{"formula": "Mg3SSeTe", "sg": "P3m1, trigonal", "case": "(11-20) facet, slab thickness = 8.6 Å", "xc": "PET-OMAD-S+D3(BJ) (machine-learned potential)", "surface energy [J/m²]": 0.60}